Calculated properties

Na₂LiBrI₂ [Cmcm] by r2SCAN → average bond length from Li to its 6 closest atoms 3.057 Å
NaLi₂Nb₃O₆ [Cm] by r2SCAN → average bond length from Li to its 6 closest atoms 2.200 Å, average bond length from Na to its 6 closest atoms 2.241 Å
NaLiNi2O4 [P-1] by r2SCAN → average bond length from Li to its 6 closest atoms 2.223 Å
Na₂LiNb₃O₆ [Cm] by r2SCAN → average bond length from Li to its 6 closest atoms 2.267 Å, average bond length from Na to its 6 closest atoms 2.296 Å